Computed values

1. alpha-Al2O3 [R-3c], Ta on Al's site, charge 0, spin 1, about C3 symmetry: PBEsol on HSE06 geometries spin population summed over all Al atoms 0.09 electrons, spin population summed over all O atoms 0.57 electrons, spin population summed over all Ta atoms 1.34 electrons
2. wurtzite AlN, Mg-H pair (Mg_{Al}–H_{i}), charge +1, spin 1/2, about Cs symmetry: PBEsol on HSE06 geometries spin population summed over all Al atoms 0.02 electrons, spin population summed over all H atoms 0.00 electrons, spin population summed over all Mg atoms 0.02 electrons, spin population summed over all N atoms 0.96 electrons
3. ordered Hf0.5Zr0.5O2 [Pc, #7], Al-W pair (Al_{Zr}–W_{Hf}), polar orthorhombic phase, Hf and Zr in alternate (001) planes, charge 0, spin 1/2, about C1 symmetry: r²SCAN on HSE06 geometries spin population summed over all Al atoms 0.00 electrons, spin population summed over all Hf atoms 0.02 electrons, spin population summed over all O atoms 0.21 electrons, spin population summed over all W atoms 0.73 electrons, spin population summed over all Zr atoms 0.03 electrons